Computed values

* Hf4Ta11N24 in C2: a learned potential, on a structure that the potential relaxed and DFT didn't volume by a learned potential, on a structure that it relaxed and DFT didn't 12.13 Å³ per atom, formation energy by a learned potential, on a structure that it relaxed and DFT didn't -1.135 eV per atom, energy above rivals by a learned potential, on a structure that it relaxed and DFT didn't 96 meV per atom
* YH3CO5 in P21: a learned potential, on a structure that the potential relaxed and DFT didn't volume by a learned potential, on a structure that it relaxed and DFT didn't 8.97 Å³ per atom, formation energy by a learned potential, on a structure that it relaxed and DFT didn't -1.981 eV per atom, energy above rivals by a learned potential, on a structure that it relaxed and DFT didn't 63 meV per atom
* Al7Mo8Re4N24 in C2/m: a learned potential, on a structure that the potential relaxed and DFT didn't volume by a learned potential, on a structure that it relaxed and DFT didn't 9.71 Å³ per atom, formation energy by a learned potential, on a structure that it relaxed and DFT didn't -0.644 eV per atom, energy above rivals by a learned potential, on a structure that it relaxed and DFT didn't 80 meV per atom
* MoSiO5 in P4/n: a learned potential, on a structure that the potential relaxed and DFT didn't volume by a learned potential, on a structure that it relaxed and DFT didn't 11.85 Å³ per atom, formation energy by a learned potential, on a structure that it relaxed and DFT didn't -2.412 eV per atom, energy above rivals by a learned potential, on a structure that it relaxed and DFT didn't 70 meV per atom
* Y4Hf6C8Bi in P2/m: a learned potential, on a structure that the potential relaxed and DFT didn't volume by a learned potential, on a structure that it relaxed and DFT didn't 16.27 Å³ per atom, formation energy by a learned potential, on a structure that it relaxed and DFT didn't -0.865 eV per atom, energy above rivals by a learned potential, on a structure that it relaxed and DFT didn't 69 meV per atom
* V2Ag2C in P-3m1: a learned potential, on a structure that the potential relaxed and DFT didn't volume by a learned potential, on a structure that it relaxed and DFT didn't 13.35 Å³ per atom, formation energy by a learned potential, on a structure that it relaxed and DFT didn't -0.176 eV per atom, energy above rivals by a learned potential, on a structure that it relaxed and DFT didn't 123 meV per atom
* NaSr5Si2F in I4/mcm: a learned potential, on a structure that the potential relaxed and DFT didn't volume by a learned potential, on a structure that it relaxed and DFT didn't 32.91 Å³ per atom, formation energy by a learned potential, on a structure that it relaxed and DFT didn't -0.887 eV per atom, energy above rivals by a learned potential, on a structure that it relaxed and DFT didn't 108 meV per atom
* Nb2Co2Ga in P4/mbm: a learned potential, on a structure that the potential relaxed and DFT didn't volume by a learned potential, on a structure that it relaxed and DFT didn't 14.24 Å³ per atom, formation energy by a learned potential, on a structure that it relaxed and DFT didn't -0.208 eV per atom, energy above rivals by a learned potential, on a structure that it relaxed and DFT didn't 90 meV per atom